Ni2Mo3Cl14 (space group P1) / r2SCAN+U+rVV10 / crystal density: 3.42 g/cc / decomposition energy ΔE_d (compound minus competing phases): 4 meV/atom
Nb2Fe2La5Si2N7 (space group I4/mmm), double counting: fixed, bands: r2scan, kelvin: 600 / r2SCAN+DMFT at 600 K with a fixed double counting / magnetic-ion contribution to the states at the poorer edge of the DMFT gap (0 if there is no gap or a wide band sets it): 0.00 %
SnS3 (space group P-1) / r2SCAN+rVV10 / ΔH_f: -0.38 eV per atom
WAl2N4 (space group P21/c) / r2SCAN / calculated bandgap: 3.01 eV
Ca3N2 (space group I4/m) / r2SCAN (remark: the magnetic order is undecided) / max. atomic moment: 0.07 μB / saturation magnetic polarisation J_s: 0.02 T / spin polarization ratio at the Fermi energy (absolute value): 37 %
ordered K1.5Na0.5Bi (space group P-3m1) / optB86b-vdW / net magnetization: 0.00 μB per atom
CdCuSi3As5 (space group Pna21) / r2SCAN+rVV10 / calculated bandgap: 0.99 eV
IrLa2CaO6 (space group P21/m) / r2SCAN / crystal density: 6.73 g/cc / decomposition energy ΔE_d (compound minus competing phases): 63 meV/atom / E_coh per atom: 6.16 eV per atom / Fermi-level density of states: 0.11 per eV per atom
Cr2SrLi2Se5 (space group C2/m) / r2SCAN / calculated bandgap: 1.18 eV
Zn2SnO3(CO3) (space group P21/m) / r2SCAN+rVV10 / crystal density: 4.85 g/cc / decomposition energy ΔE_d (compound minus competing phases): 159 meV/atom / E_coh per atom: 4.74 eV per atom
B5C2 (space group Pnma) / r2SCAN / shear modulus G: 237 GPa / Young's modulus of elasticity: 543 GPa
Mg3Be2C5N10(010) surface (space group C2/m) / r2SCAN / valence band maximum below the vacuum level: 4.18 eV